Computed values

Formula	Symmetry	Case	Theory	Remark	Result
amorphous InGaZnO4 of low density (4.75 g/cm³)	-	Zn atom (bonded to 4 O; 3.09 Å from the defect) at interstitial H (charge -1; as H on metal; nearest metals In at 1.8 Å, Ga at 3.0 Å, Ga at 3.0 Å, In at 3.0 Å and Zn at 3.1 Å)	r2SCAN	not checked against measurements; a learned potential made the glass; usually not the lowest form at this charge; without the cell's charged background, about 0.2 eV higher per unit of positive charge; with the core hole its sign may differ	initial-state zinc 1s core-electron binding energy minus its mean value in the film without defects -0.12 eV; Zn 1s binding energy shift without final-state effects, relative to the same atom in the absence of the defect -0.29 eV
dried amorphous SiO2 surface with strained, exposed Si and a free OH density of 1.4 nm⁻²	-	F atom (in F3Si; bonded to Si; one of 3 alike) of reacted SiF4 (split into F3Si (on O) and F (on Si)), adsorbate coverage of 0.69 per nm²	HSE06 ΔSCF on r2SCAN+rVV10 geometries	not checked against measurements; one small patch, and a learned potential made the glass; the surface is metastable, as it has a lower form; other products may be lower	F 1s XPS chemical shift referenced to the F atom bonded to Si in the free SiF4 molecule -1.31 eV
SiBrCl2 adsorbed on Si/Ti-terminated C54-TiSi2(131) (axes a < b < c)	-	-	optB88-vdW//rev-vdW-DF2	the same calculation in rev-vdW-DF2 missed its lab check	ΔE_f [HCl(g)/SiH4(g)/HBr(g)/H2(g) reference] -4.69 eV
amorphous Si3N4 with 4.3 NH2 and 4.3 NH per nm²	-	reaction N-H* + Hf(MeCp)2Me(OMe) → N-Hf(MeCp)2(OMe)* + CH4 (Hf(MeCp)2Me(OMe) = methoxo(methyl)bis(methylcyclopentadienyl)hafnium) at a full inhibitor layer of butanal (bound by butanal → C4H8O*; 0.9 per nm²), 1.16 nm² cell, gas at 10 Pa	transition-state theory on optB88-vdW//r2SCAN+rVV10	not checked against measurements; its edge-sharing tetrahedra may be unusually reactive; one patch of a glass that a learned potential made; the slab has a lower form; with estimated vibrations	activation energy of the reaction from the adsorbed state, from the local Arrhenius slope at 250 °C 1.03 eV; log10 of the rate constant from the adsorbed state in s⁻¹ at 250 °C 1.0; log10 of the back-reaction rate constant in s⁻¹ at 250 °C -3.9; log10 of the reactive sticking probability at 250 °C -5.3
TiC	#225	shear displacement of 1/2[1-10] across the (111) slip plane	PBEsol on r2SCAN geometries	not checked against measurements	unstable stacking fault energy γ_usf with in-plane relaxation also allowed 2938 mJ/m²
gaseous MoOF	-	name: fluorooxomolybdenum	ωB97M-V//ωB97X-D3(BJ)	-	contribution of molybdenum 5s atomic orbitals to the molecular orbital that loses an electron on vertical ionization 48 %; contribution of molybdenum 4d atomic orbitals to the molecular orbital that loses an electron on vertical ionization 28 %; contribution of oxygen 2p atomic orbitals to the molecular orbital that loses an electron on vertical ionization 13 %; fraction of the vertically ionized orbital outside the occupied free-atom shells 9 %; root-mean-square (RMS) radius of the orbital from which the electron is removed in vertical ionization 1.6 Å
clean GaN(000-1) 2x2, Ga adatom model	-	reaction NH3(g) → NH2* + H* (dissociative adsorption; NH2 goes to the Ga adatom and H to the N rest atom) at an adatom and the nearest rest atom (bare Ga and bare N), lateral cell area of 1.05 nm²	rev-vdW-DF2//r2SCAN+rVV10	not checked against measurements	adsorption energy before reaction (negative if bound) -1.26 eV; energy of reaction, from isolated reactants to product -2.58 eV
the reaction MoO(NH)Cl3* + H* → MoO(NH)Cl2* + HCl* on Mo/N-terminated β-Mo2N(001)	-	-	harmonic transition-state theory on r2SCAN+rVV10//rev-vdW-DF2	the same calculation in rev-vdW-DF2 missed its lab check on barriers; a much lower path may exist; only an estimate, as no saddle converged	log10 of the forward rate constant in site⁻¹ s⁻¹ at 200 °C and unit coverages -6.4; log10 of the forward rate constant in site⁻¹ s⁻¹ at 300 °C and unit coverages -2.9; log10 of the forward rate constant in site⁻¹ s⁻¹ at 400 °C and unit coverages -0.4
diamond cubic Si	Fd-3m	Sn on Si's site next to interstitial H, charge 0, spin 1/2, about C3v symmetry	PBEsol on HSE06 geometries	this charge is never the stable one; sensitive to the k-mesh	spin population summed over all H atoms 0.04 electrons; spin population summed over all Si atoms 0.80 electrons; spin population summed over all Sn atoms 0.17 electrons
sublimation 1/2 Au2(C10H17N2)2(s) → AuC10H17N2(g) (C10H17N2 has SMILES CC1(C)CC2CC(C)(C)[N-]C2=N1)	-	molecular crystal of Pbca symmetry, primitive cell containing 4 formula units	r2SCAN+rVV10//rev-vdW-DF2	the same calculation in rev-vdW-DF2 missed its lab check on differences between like compounds	ΔE_sub (static, no vibrations) 370.1 kJ/mol; molar enthalpy of sublimation at T = 298 K, taken as the electronic sublimation energy minus 2RT 365.1 kJ/mol
bare Ru(0001)	-	reaction HfCp(NMe2)3 → Hf(C5H5)(NMe2)2* + NMe2* (HfCp(NMe2)3 = (cyclopentadienyl)tris(dimethylamido)hafnium) at a full inhibitor layer of isopropanol (bound by iPrOH → C3H7O* + ½ H2; 3.8 per nm²), 1.57 nm² cell	rev-vdW-DF2//r2SCAN+rVV10	not checked against measurements; from a constrained structure, not a true saddle; the inhibitors move aside, over an unknown barrier	transition-state energy referenced to the reactants at infinite separation 2.24 eV; E_a from the adsorbed state 2.78 eV; E_TS(inhibited) − E_TS(uninhibited), each at its best site 4.01 eV
AlRu	#221	freestanding (111) thin film (t = 1.12 nm), 13 atomic layers, Al-terminated on both sides, ordered Cl adlayer of 6.5 atoms/nm² on the top surface, T = 300 K, transport along [10-1]	RPBE on rescaled r2SCAN geometries	not checked against measurements	width-normalized ballistic conductance 11.1 G₀/nm; G_ballistic/A 0.757 ×10¹⁵ S/m²; ratio of ballistic conductance per cross-sectional area to that of the bulk 0.570; conductivity ratio σ/σ_bulk assuming equal, constant relaxation times 0.290; G_bal/G_bal,clean along the same crystal direction 1.04
BN → N + B (gas phase)	-	parent molecule: boron mononitride	B2GP-PLYP-D3(BJ)//ωB97X-D3(BJ)	not checked against measurements	bond strength (BDE, 0 K) 4.48 eV
gaseous CF3OCF=CF2	-	name: perfluoro(methyl vinyl ether)	ωB97X-D3(BJ)	-	zero-point energy correction 1.074 eV
one Ru atom on free-standing monolayer 1H-MoS2 with Re in place of one Mo	-	-	r2SCAN+rVV10	this method missed its lab check	E_ads at the most favorable site, referenced to the isolated atom, positive for binding 3.57 eV; energy at the penetration transition state, referenced to the free atom -0.49 eV; most favourable site energy per Ru atom relative to bulk Ru 3.10 eV; E_TS for penetration vs. bulk Ru 6.18 eV; ΔE_min (ref. adatom on pristine sheet) -0.72 eV; transition-state energy for passing through the sheet, relative to an adatom on the pristine sheet 2.36 eV
monoclinic ZrO2(-111), hydroxylated (4.5 bridging OH per nm²)	-	reaction [C4H11O3P]* + Ru(tmm)(CO)3 → [C4H11O3P]Ru(tmm)(CO)2* + CO (Ru(tmm)(CO)3 = tricarbonyl(trimethylenemethane)ruthenium) at a full inhibitor layer of butylphosphonic acid (bound by BuPO3H2 + OH* → PC4H10O3* + H2O; 4.5 per nm²), 1.33 nm² surface unit cell, gas-phase pressure of 10 Pa	transition-state theory on HSE06-D3(BJ)//r2SCAN+rVV10	not checked against measurements; an unconfirmed saddle; the reference layer relaxed to a lower form; with estimated vibrations	activation energy of the reaction from the adsorbed state, from the local Arrhenius slope at 250 °C 2.11 eV; log10 of the rate constant from the adsorbed state in s⁻¹ at 250 °C -7.1; log10 of the back-reaction rate constant in s⁻¹ at 250 °C 10.2; log10 of the reactive sticking probability at 250 °C -22.3
bare (110) face of GaAs	-	surface As atom (bonded to 3 Ga, and to Si of the adsorbate; 0.4 Å below the adsorbate-free surface's top heavy atom) beside reacted SiCl4 (split into Cl3Si (on As) and Cl (on Ga)), adsorbate coverage of 0.74 per nm²	PBEsol ΔSCF on r2SCAN+rVV10 geometries	its lab check passed, but had no case like this; other products may be lower	As 3d5/2 binding energy shift relative to the substrate peak 0.59 eV
Cu(111) (clean surface)	-	reaction BuNH2 → C4H10N* + H* (by C-H scission; BuNH2 = butylamine), 0.88 nm² surface unit cell, gas-phase pressure of 10 Pa	transition-state theory on r2SCAN+rVV10	this method missed its lab check on sticking probabilities	activation energy of the reaction from the adsorbed state, from the local Arrhenius slope at 250 °C 1.14 eV; log10 of the pre-exponential factor for the reaction from the adsorbed state in s⁻¹ at 250 °C 13.5; log10 of the rate constant from the adsorbed state in s⁻¹ at 250 °C 2.5; log10 of the reactive sticking probability at 250 °C -4.1
amorphous In-Ga-Zn-O (In:Ga:Zn = 3:1:1)	-	In atom (bonded to 6 O at 2.12 to 2.28 Å), quenched sample no. 4, free of defects	HSE06 on r2SCAN geometries	such values missed their lab check, which had only other elements; a learned potential made the glass	¹¹⁵In NMR quadrupolar coupling parameter C_Q 163 MHz
the gas-phase reaction Si(OCH3)3(CH2CH2CH3) + Si(O)(OSiH3)3 → Si(OCH3)3(CHCH2CH3) + Si(OH)(OSiH3)3	-	second reactant: a molecular model of a non-bridging oxygen, which is an Si-O radical; surface modeled: silica	ωB97X-D3(BJ)	-	O-H distance (new bond, second product) 0.96 Å; Mayer bond order of the new O-H bond in the second product 0.93; Hirshfeld charge q(O) at the reaction site of product 2 -0.31 e
gaseous Al(OMe)2	-	name: dimethoxoaluminium	ωB97M-V//ωB97X-D3(BJ)	-	energy of the optimised cation relative to the vertically ionised molecule -1.29 eV; energy of the relaxed anion relative to the anion at the neutral geometry -0.39 eV
dissociative electron attachment to gas-phase BHCl yielding BCl⁻ + H	-	-	r2SCAN-D4//ωB97X-D3(BJ)	not checked against measurements	thermochemical reaction threshold ΔE(0 K) 2.81 eV
monoclinic HfO2	P21/c	B on Hf's site, in its lowest form at each charge	HSE06	the supercell may bias an open shell's anisotropy; not checked against measurements	ε(0/-1) − E_VBM at ΔV/V = -1.5% (hydrostatic) 0.862 eV; ε(0/-1) − E_VBM at ΔV/V = +1.5% (hydrostatic) 0.861 eV; ε(0/-1) − E_VBM at -2% biaxial (001) strain 0.952 eV; ε(0/-1) − E_VBM at +2% biaxial (001) strain 0.809 eV; ε(0/-1) − E_VBM under [100] uniaxial stress at -1% strain 0.920 eV; ε(0/-1) − E_VBM under [100] uniaxial stress at +1% strain 0.785 eV
Mg-Si co-doped wurtzite Al0.67Sc0.33N with 4.17% Mg and 4.17% Si on the cation sites	-	no applied stress, one SQS realization with cell contents Al28Sc16Si2Mg2N48	HSE06	-	ε_11^S (static, ⊥ c) 9.30; c-axis static dielectric constant, strain-clamped 12.69